Computed values

Task: estimate the DFT (PBEsol) result for a (001) thin film of Ir2NiGe4 (approximately 11 Å thick, indexed in the ordered unit cell, with Pt on the outermost Ir sites).
Answer: DOS near EF (about ±0.2 eV) 0.419 states/eV per atom

Q: What does N12 give for the neutral sulfur vacancy (5-fold site) in Sn2Ge3S2Se3 in Cm (50-site supercell, all Δμ = 0 relative to the elemental phases) (remark: doubtful: it includes the strain energy of another functional's geometry)?
A: The defect formation enthalpy ΔHf is 1.46 eV.

Task: estimate the DFT (PBEsol) result for Zn2Si2PSb3 in C2.
Answer: bulk modulus 64 GPa

Task: estimate the r2SCANh result for Hg2Mg3STe3Se in Pm (remark: doubtful: it includes the strain energy of another functional's geometry).
Answer: E_mix (ref. Hg2Mg3SSe4 and Hg2Mg3STe4, both R3m) -1.496 meV atom⁻¹

Task: estimate the HSEsol result for a MgZn2S2Se(100) slab in Imm2 (thickness t = 11.7 Å).
Answer: calculated VBM–CBM gap 3.28 eV

Q: What does AM05 give for MgInF5 in C2/c?
A: The calculated widest band gap in the vicinity of the Fermi level is 4.471 eV and the calculated energy of the lowest unoccupied state relative to the highest occupied state is 4.471 eV.

Task: estimate the r2SCAN meta-GGA result for a substitutional cadmium impurity at the gold site in Ca4AuAg2In in R-3m (1 out of 4).
Answer: DOS near EF (about ±0.4 eV) 0.549 states/eV per atom

Q: What does DD-r2SCANH give for a substitutional copper impurity at the tin site in tetragonal rutile stannic oxide (1 out of 8) (remark: doubtful: the run may have ended in a false, metastable or unconverged electronic or spin state)?
A: The calculated widest band gap in the vicinity of the Fermi level is 1.976 eV, the calculated energy of the lowest unoccupied state relative to the highest occupied state is 0.000 eV, the total magnetization of the cell is 0.000 μB and the largest atomic spin magnetic moment is 0.006 μB.
Experiment gives undoped SnO2 (rutile, P42/mnm) a band gap of 3.6 eV (direct, low temperature).

Task: estimate the HISS result for a Sr2Sc2O5(010) slab in C2/m (thickness t = 8.2 Å).
Answer: calculated Eg (direct) 4.885 eV

Q: What does MACE-MPA-0 (machine-learned potential) give for a neutral titanium-on-ruthenium antisite defect (site 2 of 2) in TiRu3O8 in P2/m (48-site supercell, all Δμ = 0 relative to the elemental phases)?
A: The defect formation enthalpy ΔHf is -5.20 eV.

Task: estimate the HSE06 hybrid DFT result for a Nb5WMn4(101) slab in P4/mmm (thickness t = 9.0 Å) (remark: doubtful: it includes the strain energy of another functional's geometry).
Answer: surface energy per unit area 1.95 J/m2

Task: estimate the MS1 result for calcium zirconium oxide (CaZrO3) in R3c.
Answer: directional harmonic mean hole mass ⟨1/mh*⟩⁻¹ 2.429 m0

Task: estimate the HSE06 hybrid DFT result for MnNiP in P4/nmm.
Answer: magnetic moment per atom 1.34 μ_B/atom

Q: What does DFT-LDA give for the (11-20) face of potassium hexafluoroiridate(V) (KIrF6) in R-3m (thickness t = 11.4 Å)?
A: The largest atomic spin magnetic moment is 1.190 μB.

Q: What does HSE06 hybrid DFT give for Cd5SSeTe3 in R3m?
A: The calculated VBM–CBM gap is 1.00 eV.

Task: estimate the DFT (PBEsol) result for Ga4Al2As5P in C222.
Answer: volume 22.3 Å³ per atom